crystal, space group, theory, remark, result
KMn5O10, "C2/m, No. 12", r2SCAN+U, the magnetic order is undecided, largest atom-resolved magnetic moment 3.30 Bohr magnetons; net magnetization 0.40 T; energy gain of the FM state over the most stable alternative spin configuration 0.0 meV per magnetic atom
BC3La, "Pbam, No. 55", DFT (PBE), -, volume per atom 11.3 Å^3/atom
Al4I3La8Ni4, "P-6m2, No. 187", DFT (PBE), -, total magnetic moment per atom 0.00 Bohr magnetons per atom
KCuSe, P4/nmm, DFT (r2SCAN), -, total magnetic moment per atom 0.00 Bohr magnetons per atom
AsAt2IRa3, "Pmmm, No. 47", DFT (r2SCAN), -, calculated direct gap E_g^dir 1.43 eV
HfO4RbSc, "P-1, No. 2", hybrid DFT (HSE06), -, total magnetic moment per atom 0.00 Bohr magnetons per atom
H4MnN2, "Ibam, No. 72", r2SCAN+rVV10, -, volumetric mass density 2.29 g cm⁻³; decomposition energy ΔE_d (compound minus competing phases) 48 meV/atom; cohesive energy (E_coh) 3.58 eV atom⁻¹
AlCuP2Se6, "P31c, No. 159", hybrid DFT (HSE06), -, calculated direct gap E_g^dir 2.26 eV
BaMgF4, Cmc21, DD-r2SCANH with spin-orbit coupling, -, offset of the lowest direct gap above the band gap computed with DD-r²SCANH 0.01 eV
O7P2Te, "P1, No. 1", G₀W₀@r2SCAN (with r2SCAN's spin-orbit coupling added), -, calculated spin-orbit-corrected G0W0 minimum direct gap 6.32 eV; calculated offset of the smallest direct gap above the band gap in G0W0 with SOC 0.14 eV
BiCa2, "I4/mmm, No. 139", hybrid DFT (HSE06), -, calculated direct gap E_g^dir 0.72 eV
SrMg2Si2O7, Cmcm, hybrid DFT (HSE06), -, formation energy from the elements -3.00 eV atom⁻¹